Calculated properties

lead dioxide (Pnma), Mn_Pb center, 1/8 substitution by hybrid DFT (HSE06) (remark: doubtful: it includes the strain energy of another functional's geometry) => substitution energy -1.93 eV
PdSi3P2 (P1), As_Si center (site 6 of 6), 1/18 substitution by hybrid DFT (HSE06) => calculated largest gap near E_F 0.257 eV, calculated gap between the highest occupied and lowest unoccupied levels 0.000 eV